Calculated properties

Formula  Symmetry  System  Method  Result
CuSr$_2$O$_3$  #71  -1% biaxial strain in the (010) plane  r²SCAN  longest Cu bond length in the first coordination shell 1.978 Å; ε$_⊥$ (normal to the (010) plane) 0.664 %
Cu$_2$MgSiS$_4$  #31  +0.5% biaxial strain in the (001) plane  r²SCAN  longest Cu bond length in the first coordination shell 2.327 Å; ε$_⊥$ (normal to the (001) plane) -0.347 %
CuF$_3$  #12  -1.6% biaxial strain in the (001) plane  r²SCAN+D3(BJ)  longest Cu bond length in the first coordination shell 1.888 Å; ε$_⊥$ (normal to the (001) plane) 1.058 %
ZnCu$_2$SiSe$_2$Te$_2$  #42  -2% uniaxial strain along [001]  r²SCAN  longest Cu bond length in the first coordination shell 2.537 Å; average lateral strain 0.759 %
NiCuBa$_2$O$_4$  #12  -3% biaxial strain in the (001) plane  HSE  longest Cu bond length in the first coordination shell 1.944 Å; ε$_⊥$ (normal to the (001) plane) 1.906 %
GeCu$_2$O$_4$  #15  -  HSE  longest Cu bond length in the first coordination shell 1.939 Å
Cu3AgIn  Cm  at 5 GPa  r²SCAN  longest Cu bond length in the first coordination shell 2.951 Å; ΔV/V -3.662 %
Cu5In  C2/m  -3% biaxial strain in the (001) plane  r²SCAN  longest Cu bond length in the first coordination shell 2.731 Å; ε$_⊥$ (normal to the (001) plane) 2.486 %
SnCu$_2$S$_3$  #44  at 3 GPa  r²SCAN  longest Cu bond length in the first coordination shell 2.292 Å; ΔV/V -3.604 %